Simulation summary

Mg4N8Nb3Zr in R-3m, neutral Nb vacancy (V_Nb), 32-site supercell, all Δμ = 0 relative to the elemental phases
functional: r2SCAN+SOC
remark: doubtful: it includes the strain energy of another functional's geometry
formation energy: 4.56 eV